r²SCAN+rVV10 run on freestanding (001)-oriented tetragonal Hf0.5Zr0.5O2 (P42/nmc) thin film with a thickness of 6 cation layers, 3.6 × 3.6 × 5.2 Å cell setting, Hf/Zr ordered in alternate layers, 2 O removed per 26 Å² of each surface and 2 F added per atom removed (remark: not checked against measurements; it may have no barrier to the lower form; only metastable) finished: mean F–cation bond length, F with CN = 3 (cations), inside the film = 2.23 Å, mean net atomic charge (Bader) of F with 3 nearest-neighbour cations, film interior = -0.80 e